Computed values

hybrid DFT (HSE06) gives Al2AsGa3NP3 in C222_1, No. 20 ((001) in-plane biaxial strain of +0.5%) a computed energy band gap of 1.9 eV.
DFT (r2SCAN) predicts that Mn2Ni6Pt in C2/m, No. 12 has a computed energy band gap of 0.0 eV.
evGW@r2SCAN predicts that Ag3F7Ge in R3m, No. 160 (uniaxially strained by +3% along [11-20]) has a computed energy band gap of 4.2 eV.
hybrid DFT (HSE06) gives Nb5V2 in R-3m, No. 166 a computed energy band gap of 0.0 eV.
BEEF-vdW predicts that BiGaTe2 in P-1, No. 2 has a computed energy band gap of 0.0 eV.
hybrid DFT (HSE06) gives AsGa4NP2 in Cm, No. 8 (uniaxially strained by +3% along [001]) a computed energy band gap of 0.2 eV.
hybrid DFT (HSE06) predicts that AlHgY2 in P4/mmm, No. 123 (lattice parameters set to Y2ZnAl values) has a computed energy band gap of 0.0 eV.
DFT (r2SCAN) gives layered hexagonal MgMoN2 (uniaxially strained by +1% along [11-20]) a computed energy band gap of 0.8 eV.
hybrid DFT (HSE06) predicts that Fe2LuO5Sr in P4/mmm, No. 123 has a computed energy band gap of 0.0 eV.
DFT (PBEsol) gives CoLaSn in P4/nmm, No. 129 a computed energy band gap of 0.0 eV.
hybrid DFT (HSE06) gives alpha-molybdenum monoboride (+3% axial strain along [001] at fixed cross-section) a computed energy band gap of 0.0 eV. When unstrained MoB (α, I41/amd) is measured, the band gap is 0 eV (metallic, no gap).
DFT (r2SCAN) predicts that O3PbRu in Pnma, No. 62 (4 GPa) has a computed energy band gap of 0.0 eV.